Relaxed structures from a DFT study of an O vacancy near the interface of monoclinic ZrO2(001) on amorphous SiO2

They can include metastable forms and reference structures, such as a clean host or a free molecule. Learned potentials proposed many of the starting structures, and made any amorphous part.

A periodic cell (O177Si39Zr50, charge +1, net moment 1 μB), relaxed in r2SCAN:
266
Lattice="11.5549 0 0 0.1303 11.6515 0 0 0 26.6745" pbc="T T T"
O 10.669 1.891 0.084
O 2.961 8.724 0.071
O 8.093 8.892 0.101
O 3.541 11.388 0.069
O 1.312 6.795 0.183
O 6.329 4.182 0.305
O 2.857 2.262 0.499
O 9.848 5.311 0.484
O 0.656 9.375 0.495
O 7.559 0.232 0.662
O 5.507 7.075 0.764
Zr 5.781 11.461 0.757
Zr 3.587 6.869 1.027
Zr 10.146 9.073 0.987
Zr 0.866 2.24 1.237
Zr 7.938 4.497 1.246
Zr 9.259 0.773 1.405
Zr 4.863 3.225 1.411
Zr 0.215 5.626 1.575
Zr 2.487 10.18 1.552
O 3.711 4.926 1.695
Zr 6.938 8.007 1.671
O 1.264 0.311 1.78
O 8.457 2.687 1.829
O 6.014 9.774 1.931
O 10.816 7.407 2.014
O 5.572 1.455 2.397
O 10.266 10.761 2.412
O 0.965 3.812 2.532
O 7.87 6.194 2.453
O 3.381 8.419 2.561
O 8.756 8.706 2.731
O 10.968 1.742 2.753
O 6.41 4.022 2.837
O 1.806 6.319 2.8
O 3.994 11.043 2.755
O 3.613 2.874 3.224
O 10.454 5.144 3.207
O 8.255 0.545 3.3
O 1.32 9.809 3.277
O 5.985 7.614 3.501
Zr 7.257 2.291 3.734
Zr 2.692 4.639 3.734
Zr 9.632 7.014 3.74
Zr 0.396 11.648 3.693
Zr 4.951 9.415 3.784
Zr 4.055 1.06 4.045
Zr 8.791 10.373 4.116
Zr 10.986 3.378 4.17
Zr 6.421 5.715 4.192
Zr 1.832 7.997 4.155
O 2.008 0.769 4.429
O 8.98 3.039 4.544
O 4.407 5.406 4.491
O 6.768 10.079 4.505
O 11.376 7.58 4.601
O 5.942 1.323 5.066
O 1.35 3.665 5.11
O 8.322 5.975 5.131
O 10.67 10.638 5.068
O 3.71 8.316 5.175
O 11.296 1.472 5.372
O 6.71 3.8 5.424
O 2.134 6.117 5.438
O 9.085 8.443 5.407
O 4.466 10.808 5.371
O 3.652 2.085 5.915
O 1.407 9.058 5.933
O 8.383 11.411 5.943
O 10.613 4.438 5.97
O 6.037 6.646 6.075
Zr 1.643 1.741 6.339
Zr 8.586 4.08 6.405
Zr 3.996 6.399 6.429
Zr 10.978 8.679 6.402
Zr 6.375 11.044 6.354
Zr 10.01 0.417 6.747
Zr 5.387 2.769 6.756
Zr 0.805 5.105 6.822
Zr 7.79 7.404 6.823
Zr 3.164 9.73 6.78
O 2.209 11.543 7.093
O 9.099 2.265 7.203
O 4.446 4.574 7.195
O 6.818 9.199 7.158
O 11.453 6.913 7.292
O 6.267 1.059 7.701
O 1.673 3.383 7.746
O 10.98 10.363 7.68
O 8.652 5.705 7.804
O 4.048 8.022 7.803
O 0.132 1.281 8.008
O 7.104 3.64 8.05
O 4.852 10.593 7.983
O 2.492 5.953 8.088
O 9.455 8.246 8.089
O 8.879 0.07 8.548
O 2.018 9.362 8.533
O 4.301 2.441 8.578
O 11.235 4.733 8.662
O 6.718 7.083 8.729
Zr 7.99 1.882 8.978
Zr 3.357 4.24 9.044
Zr 5.724 8.876 9.015
Zr 1.113 11.194 8.954
Zr 10.319 6.564 9.147
Zr 4.734 0.602 9.34
Zr 0.157 2.916 9.429
Zr 9.446 9.914 9.407
Zr 7.161 5.25 9.487
Zr 2.51 7.618 9.508
O 2.733 0.226 9.748
O 7.456 9.589 9.809
O 5.147 4.916 9.939
O 9.722 2.412 9.974
O 0.535 7.152 9.992
O 6.624 0.855 10.314
O 11.327 10.216 10.257
O 2.024 3.205 10.363
O 9.024 5.411 10.447
O 4.442 7.804 10.453
O 0.473 0.994 10.623
O 7.403 3.315 10.606
O 5.186 10.314 10.587
O 2.86 5.642 10.697
O 9.764 7.974 10.81
O 4.337 1.641 11.136
O 2.108 8.949 11.152
O 9.013 11.078 11.185
O 11.325 3.914 11.323
Zr 2.32 1.223 11.625
O 6.753 6.192 11.604
Zr 9.274 3.661 11.682
Zr 4.741 5.972 11.712
Zr 7.102 10.565 11.693
Zr 0.092 8.349 11.785
Zr 10.67 0.017 11.902
Zr 6.159 2.234 11.859
Zr 3.856 9.559 11.968
Zr 1.549 4.646 12.098
O 3.027 11.246 12.445
Zr 8.45 7.117 12.506
O 7.586 8.866 12.482
O 5.014 3.885 12.571
O 1.457 6.956 12.619
O 11.026 9.942 12.759
O 9.672 1.685 12.927
O 2.545 2.931 12.946
O 7.236 0.706 12.966
O 7.641 3.12 13.141
O 3.992 7.806 13.09
O 0.653 0.641 13.25
O 9.414 5.009 13.169
O 5.47 10.63 13.171
O 3.287 5.472 13.344
O 10.542 7.158 13.3
Si 4.01 3.133 13.631
O 4.752 1.615 13.707
Si 8.264 1.744 13.747
O 0.457 4.859 13.719
Si 2.702 6.96 13.651
Si 10.655 5.655 14.014
Si 5.002 0.062 14.326
O 1.533 9.877 14.324
O 8.065 7.02 14.491
Si 0.766 11.345 14.55
O 3.955 3.641 15.121
O 2.243 7.454 15.129
O 3.889 11.139 15.149
O 10.806 11.074 15.127
O 8.168 1.708 15.371
O 6.105 0.25 15.48
O 10.459 5.437 15.607
Si 1.556 8.849 15.597
O 8.977 9.168 15.723
O 1.447 0.348 15.813
Si 8.225 7.724 15.922
O 11.566 8.713 16.044
Si 10.385 9.843 16.109
Si 6.859 1.387 16.326
Si 2.858 11.17 16.376
O 5.95 2.724 16.576
Si 4.565 3.585 16.6
O 6.785 7.907 16.621
O 2.425 9.634 16.732
O 4.747 5.129 17.037
Si 10.272 5.88 17.142
O 9.025 6.896 17.09
O 3.407 2.914 17.499
O 10.306 10.434 17.598
O 3.338 0.261 17.664
O 11.596 6.644 17.668
O 4.515 7.735 17.724
O 7.197 0.751 17.774
Si 6.002 8.387 17.931
O 6.242 9.979 18.006
Si 4.09 6.199 18.062
O 10.059 4.672 18.247
O 2.5 6.046 18.176
Si 2.983 1.66 18.407
O 1.411 1.68 18.757
Si 7.017 11.165 18.797
Si 1.096 6.446 18.858
Si 10.073 10.694 19.159
O 6.446 7.827 19.417
O 8.463 10.748 19.43
O 4.724 5.818 19.507
O 10.703 0.411 19.563
O 3.916 1.752 19.712
Si 10.707 4.412 19.735
O 1.267 7.808 19.696
O 0.523 5.282 19.834
Si 0.298 1.484 19.924
O 10.772 9.499 20.018
O 5.967 11.545 19.972
O 11.071 2.885 20.083
Si 5.932 6.553 20.26
O 7.175 5.555 20.456
O 1.763 10.237 20.495
Si 0.674 9.024 20.555
Si 4.756 0.823 20.719
O 9.671 4.882 20.899
O 1.116 1.016 21.271
O 3.626 0.01 21.581
O 5.695 1.814 21.581
Si 8.238 5.078 21.572
Si 2.151 11.35 21.624
O 5.291 6.876 21.764
O 0.543 8.575 22.115
O 7.635 3.673 22.178
O 5.063 4.244 22.275
Si 6.175 3.036 22.47
O 8.276 6.244 22.722
Si 5.057 5.737 22.874
O 1.716 10.712 23.073
Si 0.764 9.429 23.47
O 6.113 2.493 23.995
O 10.895 9.905 24.043
O 6.084 5.901 24.085
Si 7.512 6.686 24.09
O 1.882 4.752 24.309
O 7.237 8.247 24.327
O 10.265 0.726 24.399
O 11.513 2.988 24.434
O 1.395 8.488 24.628
O 8.405 10.518 24.576
O 3.62 1.433 24.664
Si 3.35 5.118 24.811
O 10.934 5.524 24.769
Si 9.937 10.885 24.876
Si 4.908 2.372 25.035
Si 0.48 4.386 25.065
Si 11.274 1.626 25.247
O 4.243 3.86 25.206
O 8.346 6.074 25.332
Si 7.411 9.503 25.372
O 1.195 1.013 25.692
O 3.586 6.387 25.66
Si 9.897 6.238 25.798
O 6.069 10.26 25.811
Si 2.815 1.054 26.034
O 10.334 7.747 26.053
Si 1.46 8.295 26.229
O 5.357 1.805 26.474
O 10.113 10.869 26.492
O 0.724 4.14 26.662

A periodic cell (O177Si39Zr50, charge +2), relaxed in r2SCAN:
266
Lattice="11.5549 0 0 0.1303 11.6515 0 0 0 26.6745" pbc="T T T"
O 0.716 4.15 0.002
O 10.702 1.879 0.096
O 2.967 8.712 0.075
O 8.093 8.934 0.134
O 3.558 11.41 0.088
O 1.286 6.8 0.173
O 6.383 4.216 0.328
O 9.822 5.321 0.448
O 2.889 2.309 0.468
O 0.663 9.377 0.503
O 7.567 0.196 0.718
O 5.514 7.101 0.764
Zr 5.773 11.467 0.84
Zr 10.156 9.085 1.012
Zr 3.6 6.895 1.086
Zr 0.889 2.239 1.255
Zr 7.979 4.487 1.304
Zr 9.272 0.765 1.427
Zr 4.915 3.236 1.448
Zr 0.221 5.64 1.593
Zr 2.496 10.187 1.559
O 3.732 4.92 1.665
Zr 6.949 8.006 1.708
O 1.292 0.322 1.784
O 8.474 2.666 1.851
O 10.817 7.406 2.016
O 6.032 9.767 1.965
O 5.593 1.452 2.426
O 10.284 10.754 2.425
O 0.978 3.82 2.539
O 7.877 6.196 2.482
O 3.392 8.436 2.576
O 8.769 8.702 2.75
O 4.024 11.052 2.746
O 10.988 1.741 2.761
O 1.833 6.323 2.789
O 6.428 4.01 2.861
O 3.629 2.878 3.221
O 10.443 5.134 3.187
O 8.283 0.543 3.332
O 1.335 9.816 3.28
O 5.981 7.608 3.514
Zr 0.275 0 3.713
Zr 2.696 4.634 3.749
Zr 7.278 2.278 3.773
Zr 9.637 7.012 3.763
Zr 4.962 9.419 3.81
Zr 4.064 1.064 4.068
Zr 8.802 10.367 4.145
Zr 10.995 3.377 4.185
Zr 6.429 5.711 4.223
Zr 1.839 8.003 4.176
O 2.02 0.77 4.433
O 4.413 5.403 4.49
O 6.778 10.076 4.522
O 8.995 3.042 4.559
O 11.388 7.573 4.605
O 5.953 1.321 5.088
O 1.362 3.668 5.113
O 10.685 10.642 5.082
O 8.334 5.979 5.15
O 3.718 8.318 5.188
O 11.307 1.478 5.378
O 6.725 3.801 5.441
O 2.142 6.119 5.441
O 9.098 8.443 5.418
O 4.472 10.814 5.378
O 3.66 2.092 5.916
O 1.412 9.062 5.936
O 10.623 4.45 5.968
O 8.392 11.404 5.964
O 6.042 6.64 6.087
Zr 1.653 1.741 6.355
Zr 8.597 4.083 6.43
Zr 4 6.398 6.446
Zr 10.986 8.68 6.418
Zr 6.382 11.041 6.376
Zr 10.019 0.422 6.766
Zr 5.396 2.771 6.777
Zr 0.813 5.108 6.837
Zr 7.797 7.404 6.846
Zr 3.172 9.731 6.798
O 2.215 11.543 7.097
O 9.11 2.269 7.214
O 4.452 4.574 7.201
O 6.819 9.192 7.163
O 11.467 6.919 7.306
O 6.274 1.056 7.717
O 1.673 3.384 7.746
O 10.986 10.359 7.692
O 8.659 5.701 7.824
O 4.053 8.018 7.813
O 0.139 1.28 8.011
O 4.856 10.59 7.99
O 7.107 3.636 8.062
O 2.497 5.949 8.099
O 9.461 8.245 8.093
O 2.02 9.357 8.538
O 8.896 0.076 8.561
O 4.298 2.436 8.575
O 11.233 4.734 8.664
O 6.723 7.082 8.739
Zr 7.995 1.882 8.994
Zr 5.727 8.873 9.03
Zr 1.117 11.192 8.963
Zr 3.36 4.236 9.058
Zr 10.327 6.566 9.159
Zr 4.742 0.602 9.352
Zr 0.159 2.917 9.436
Zr 9.454 9.912 9.418
Zr 7.155 5.249 9.51
Zr 2.516 7.616 9.525
O 2.739 0.22 9.748
O 7.46 9.603 9.799
O 9.728 2.414 9.984
O 5.142 4.904 9.951
O 0.544 7.141 10.012
O 6.631 0.856 10.327
O 11.336 10.216 10.269
O 2.022 3.208 10.357
O 9.023 5.439 10.482
O 4.447 7.804 10.461
O 0.473 0.993 10.62
O 7.411 3.316 10.616
O 5.191 10.314 10.596
O 2.863 5.644 10.719
O 9.774 7.992 10.799
O 4.339 1.656 11.127
O 2.116 8.947 11.161
O 9.02 11.074 11.194
O 11.328 3.917 11.331
Zr 2.32 1.218 11.618
O 6.742 6.173 11.586
Zr 9.279 3.65 11.698
Zr 4.733 5.965 11.736
Zr 7.109 10.558 11.702
Zr 0.105 8.355 11.798
Zr 10.674 0.018 11.909
Zr 6.162 2.233 11.87
Zr 3.869 9.554 11.98
Zr 1.541 4.654 12.116
Zr 8.465 7.092 12.439
O 7.579 8.838 12.442
O 3.045 11.247 12.444
O 5.009 3.882 12.6
O 1.465 6.969 12.652
O 11.039 9.948 12.774
O 9.672 1.686 12.943
O 2.531 2.926 12.918
O 7.239 0.704 12.98
O 7.639 3.12 13.148
O 4.008 7.793 13.095
O 0.668 0.656 13.235
O 9.42 4.994 13.176
O 5.485 10.613 13.185
O 10.544 7.149 13.275
O 3.284 5.468 13.379
Si 3.987 3.104 13.621
O 4.751 1.598 13.682
O 0.455 4.865 13.741
Si 2.714 6.964 13.678
Si 8.262 1.748 13.762
Si 10.648 5.66 14.019
Si 5.011 0.058 14.325
O 1.555 9.909 14.333
O 8.072 6.989 14.416
Si 0.789 11.379 14.547
O 3.832 3.52 15.13
O 10.836 11.113 15.139
O 2.277 7.494 15.154
O 3.906 11.133 15.158
O 8.156 1.736 15.389
O 6.099 0.28 15.487
O 10.435 5.467 15.616
Si 1.581 8.89 15.611
O 9.028 9.166 15.586
O 1.474 0.406 15.793
Si 8.217 7.764 15.803
O 11.592 8.746 16.055
Si 10.394 9.857 16.077
Si 6.832 1.433 16.329
O 6.749 8.08 16.394
Si 2.869 11.221 16.376
O 5.92 2.778 16.554
Si 4.518 3.617 16.568
O 4.66 5.209 16.836
O 2.424 9.694 16.757
O 8.935 6.937 17.035
Si 10.196 5.935 17.134
O 3.342 0.355 17.643
O 3.418 3.025 17.587
O 4.523 7.789 17.633
O 10.203 10.402 17.575
O 11.512 6.696 17.681
O 7.138 0.805 17.791
Si 6.022 8.429 17.769
Si 4.053 6.255 17.913
O 6.204 10.005 18.032
O 2.467 6.15 18.11
O 9.975 4.745 18.272
Si 2.948 1.729 18.412
O 1.365 1.736 18.727
Si 1.062 6.487 18.823
Si 6.967 11.212 18.805
O 6.636 7.685 19.108
Si 10.015 10.706 19.134
O 4.76 5.784 19.305
O 8.413 10.798 19.44
O 10.671 0.423 19.498
Si 10.703 4.443 19.709
O 1.204 7.819 19.704
O 3.825 1.773 19.756
O 0.534 5.276 19.779
Si 0.248 1.504 19.883
Si 6.036 6.475 19.959
O 10.697 9.513 20.014
O 5.92 11.601 19.986
O 10.999 2.903 20.053
O 7.192 5.359 20.242
O 1.676 10.247 20.486
Si 0.596 9.033 20.553
Si 4.658 0.816 20.732
O 9.703 4.945 20.947
O 1.052 1.036 21.238
Si 8.19 4.861 21.398
O 5.497 6.919 21.463
Si 2.063 11.357 21.611
O 3.674 11.626 21.575
O 5.512 1.817 21.672
O 7.713 3.421 21.981
O 0.471 8.577 22.115
O 5.348 4.363 22.386
Si 6.226 2.958 22.48
Si 5.841 5.863 22.594
O 7.63 5.959 22.661
O 1.62 10.733 23.063
Si 0.705 9.428 23.471
O 6.235 2.46 24.021
O 5.804 6.338 24.129
O 10.824 9.868 24.053
Si 7.368 6.798 24.243
O 7.382 8.368 24.334
O 10.319 0.719 24.395
O 11.468 3.001 24.443
O 1.923 4.645 24.387
O 1.371 8.508 24.63
O 8.381 10.657 24.637
O 3.706 1.427 24.677
O 10.959 5.551 24.753
Si 9.944 10.908 24.896
Si 5.014 2.328 25.054
Si 0.453 4.377 25.084
Si 3.275 4.948 25.146
O 4.382 3.849 25.159
O 8.368 6.042 25.206
Si 11.301 1.625 25.257
Si 7.43 9.615 25.438
O 1.242 1.047 25.667
O 3.576 6.325 25.726
Si 9.904 6.253 25.779
O 6.046 10.29 25.848
Si 2.856 1.074 26.032
O 10.288 7.764 26.045
Si 1.462 8.3 26.229
O 5.428 1.813 26.515
O 10.136 10.879 26.509

A periodic cell (O177Si39Zr50, charge +2), relaxed in HSE06:
266
Lattice="11.5549 0 0 0.1303 11.6515 0 0 0 26.6745" pbc="T T T"
O 10.957 1.68 0.108
O 3.061 8.667 0.085
O 8.088 8.899 0.094
O 3.493 11.487 0.083
O 0.509 4.13 0.173
O 1.492 6.756 0.199
O 6.598 4.315 0.403
O 3.518 4.729 0.408
O 9.835 5.423 0.445
O 0.739 9.342 0.531
O 5.422 7.223 0.622
O 7.582 0.274 0.707
Zr 5.809 11.564 0.832
Zr 10.179 9.084 1.001
Zr 3.61 6.814 1.21
Zr 9.319 0.765 1.4
Zr 0.919 2.284 1.393
Zr 8.194 4.529 1.422
Zr 2.532 10.195 1.545
Zr 5.144 3.554 1.562
Zr 0.219 5.66 1.647
Zr 6.884 8.027 1.632
O 1.399 0.394 1.804
O 8.641 2.659 1.829
O 10.86 7.423 2.032
O 6.048 9.823 1.952
O 7.862 6.302 2.416
O 10.34 10.771 2.393
O 5.638 1.631 2.456
O 4.526 5.388 2.511
O 0.942 3.885 2.645
O 3.37 8.454 2.592
O 8.777 8.737 2.709
O 4.068 11.116 2.712
O 11.035 1.753 2.774
O 1.944 6.252 2.788
O 3.46 2.902 2.942
O 6.676 4.008 2.939
O 10.327 5.121 3.113
O 8.308 0.524 3.282
O 1.378 9.862 3.271
O 5.931 7.65 3.459
Zr 0.305 0.006 3.714
Zr 9.568 7.035 3.742
Zr 7.32 2.227 3.815
Zr 4.969 9.468 3.792
Zr 2.763 4.642 3.856
Zr 4.056 1.153 3.995
Zr 8.804 10.376 4.122
Zr 10.989 3.412 4.223
Zr 6.224 5.746 4.165
Zr 1.835 8.03 4.195
O 2.035 0.814 4.427
O 6.783 10.086 4.519
O 9.028 3.01 4.586
O 11.373 7.574 4.584
O 4.411 5.079 4.91
O 10.671 10.679 5.05
O 5.915 1.32 5.053
O 8.224 6.006 5.069
O 1.346 3.714 5.164
O 3.703 8.355 5.182
O 4.471 10.845 5.35
O 11.337 1.504 5.377
O 9.095 8.448 5.386
O 6.751 3.751 5.469
O 2.161 6.166 5.455
O 3.65 2.242 5.789
O 10.6 4.532 5.922
O 1.396 9.093 5.907
O 8.381 11.457 5.912
O 5.978 6.721 6.02
Zr 1.665 1.774 6.345
Zr 6.372 11.073 6.345
Zr 8.572 4.108 6.404
Zr 10.973 8.684 6.394
Zr 3.984 6.388 6.532
Zr 10.006 0.452 6.744
Zr 5.367 2.834 6.77
Zr 7.748 7.416 6.79
Zr 3.169 9.758 6.778
Zr 0.792 5.13 6.851
O 6.817 9.223 7.146
O 2.232 11.581 7.073
O 9.114 2.3 7.206
O 11.466 6.947 7.295
O 4.553 4.646 7.403
O 10.966 10.384 7.643
O 6.24 1.108 7.671
O 1.658 3.408 7.751
O 8.626 5.745 7.759
O 4.022 8.061 7.819
O 0.139 1.294 7.99
O 4.858 10.609 7.957
O 7.121 3.655 8.06
O 2.487 5.948 8.107
O 9.451 8.262 8.06
O 8.869 0.088 8.512
O 4.221 2.419 8.513
O 2.004 9.387 8.504
O 11.208 4.748 8.623
O 6.673 7.08 8.679
Zr 1.104 11.214 8.928
Zr 7.987 1.904 8.962
Zr 5.721 8.89 8.997
Zr 3.357 4.246 9.087
Zr 10.301 6.586 9.126
Zr 4.719 0.623 9.316
Zr 0.143 2.934 9.422
Zr 9.434 9.935 9.376
Zr 7.128 5.265 9.484
Zr 2.492 7.652 9.513
O 2.724 0.23 9.721
O 7.452 9.596 9.782
O 9.718 2.423 9.951
O 5.143 4.874 10.008
O 0.523 7.159 9.976
O 11.308 10.249 10.209
O 6.602 0.881 10.278
O 1.99 3.219 10.359
O 8.994 5.421 10.399
O 4.427 7.821 10.432
O 0.471 1.003 10.599
O 7.407 3.318 10.583
O 5.186 10.318 10.561
O 2.86 5.648 10.707
O 9.767 7.971 10.775
O 4.322 1.683 11.076
O 2.098 8.935 11.133
O 9.008 11.078 11.148
O 11.306 3.942 11.283
Zr 2.318 1.219 11.585
Zr 9.263 3.662 11.647
O 6.735 6.216 11.568
Zr 4.728 5.969 11.723
Zr 7.101 10.567 11.66
Zr 6.146 2.251 11.829
Zr 11.637 8.33 11.77
Zr 10.669 0.008 11.866
Zr 3.86 9.556 11.937
Zr 1.53 4.648 12.094
O 7.589 8.877 12.438
O 3.024 11.24 12.381
Zr 8.435 7.125 12.459
O 5.009 3.892 12.588
O 1.439 6.952 12.621
O 11.038 9.937 12.708
O 7.213 0.713 12.916
O 9.654 1.673 12.883
O 2.529 2.926 12.895
O 3.98 7.794 13.046
O 7.638 3.115 13.091
O 9.388 5.014 13.116
O 5.456 10.613 13.14
O 0.632 0.621 13.217
O 3.269 5.466 13.343
O 10.521 7.147 13.263
O 4.751 1.606 13.624
Si 3.984 3.111 13.598
Si 2.696 6.96 13.637
Si 8.248 1.74 13.703
O 0.42 4.85 13.688
Si 10.618 5.645 13.983
Si 4.99 0.067 14.274
O 1.534 9.882 14.304
O 8.055 7.001 14.421
Si 0.744 11.334 14.523
O 3.856 3.517 15.109
O 2.276 7.479 15.114
O 10.797 11.037 15.111
O 3.861 11.212 15.106
O 8.139 1.718 15.326
O 6.088 0.263 15.427
O 10.412 5.407 15.575
Si 1.593 8.873 15.586
O 9.031 9.093 15.69
O 1.407 0.358 15.783
Si 8.209 7.694 15.853
O 11.62 8.718 16.069
Si 10.406 9.807 16.104
Si 6.832 1.398 16.282
Si 2.841 11.222 16.34
O 5.922 2.738 16.538
O 6.75 7.97 16.472
Si 4.526 3.586 16.558
O 2.467 9.675 16.7
O 4.665 5.168 16.86
O 8.921 6.811 17.041
Si 10.194 5.828 17.113
O 3.3 0.334 17.623
O 3.418 2.983 17.558
O 11.505 6.602 17.648
O 10.277 10.387 17.592
O 7.158 0.739 17.722
O 4.509 7.738 17.666
Si 6.011 8.36 17.83
Si 4.037 6.204 17.936
O 6.236 9.938 18.031
O 2.449 6.102 18.107
O 9.993 4.637 18.251
Si 2.958 1.707 18.412
O 1.385 1.74 18.766
Si 1.037 6.425 18.81
Si 6.997 11.167 18.764
Si 10.045 10.684 19.145
O 6.559 7.647 19.211
O 4.712 5.726 19.334
O 8.44 10.777 19.408
O 10.694 0.4 19.514
O 3.878 1.746 19.728
Si 10.687 4.386 19.717
O 1.15 7.761 19.685
O 0.511 5.227 19.778
Si 0.269 1.474 19.913
O 5.956 11.575 19.932
Si 5.967 6.408 20.033
O 10.695 9.492 20.045
O 11.01 2.862 20.111
O 7.143 5.306 20.269
O 1.687 10.171 20.451
Si 0.59 8.976 20.557
Si 4.703 0.774 20.699
O 9.664 4.923 20.918
O 1.085 0.957 21.243
Si 8.161 4.822 21.409
O 5.402 6.781 21.543
O 3.712 11.556 21.495
Si 2.111 11.274 21.564
O 5.569 1.72 21.676
O 7.762 3.358 21.985
O 0.486 8.522 22.122
O 5.397 4.217 22.414
Si 6.3 2.841 22.503
Si 5.774 5.728 22.673
O 7.576 5.903 22.683
O 1.728 10.623 23.013
Si 0.761 9.383 23.466
O 6.372 2.292 24.03
O 10.898 9.896 24.032
O 5.78 6.237 24.198
Si 7.32 6.783 24.229
O 7.23 8.355 24.331
O 10.22 0.728 24.419
O 3.907 1.141 24.543
O 11.544 2.94 24.544
O 8.395 10.564 24.578
O 1.414 8.485 24.656
O 1.969 4.607 24.81
O 10.978 5.515 24.782
O 4.365 3.639 24.888
Si 9.939 10.872 24.862
Si 5.093 2.193 25.006
O 8.425 6.136 25.148
O 1.252 0.646 25.211
Si 11.39 1.481 25.203
Si 0.424 4.338 25.218
Si 7.402 9.598 25.417
Si 2.788 0.883 25.686
Si 9.933 6.302 25.75
Si 3.069 3.936 25.77
O 6.08 10.374 25.873
O 10.389 7.787 26.044
Si 1.551 8.276 26.251
O 2.549 2.426 26.413
O 10.116 10.816 26.48
O 5.341 1.897 26.574
